DFT results

Within r2SCAN ΔSCF on r2SCAN+rVV10 geometries, a surface Hf atom (bonded to 6 O, and to C of the adsorbate; 0.9 Å below the adsorbate-free surface's top heavy atom; one of 2 alike) beside the adsorbed product of the step CCTBA → CO* + C11H10Co2O5* (CCTBA dissociates at its Co-C bond) on pristine (-111) facet of m-HfO2 (coverage 0.76 per nm²) (remark: its lab check passed, but had no case like this; the product may have lower forms; less sure for a transition metal in a compound) is found to have a Hf 4f7/2 initial-state shift vs. the substrate line of -0.07 eV. A Hf atom (in a molecule with no bond to the surface; bonded to 4 O) of intact adsorbed Hf(OMe)4 on Ru(0001) slab with H adatoms in threefold fcc sites at full monolayer coverage (coverage 0.99 per nm²) was studied in r2SCAN ΔSCF on r2SCAN+rVV10 geometries (remark: not checked against measurements; less sure for a transition metal in a compound), where its initial-state part of the Hf 4f7/2 shift (relative to Hf bonded to 4 O in gaseous Hf(OMe)4, after adding the adsorbate-free surface's work function) equals 0.85 eV.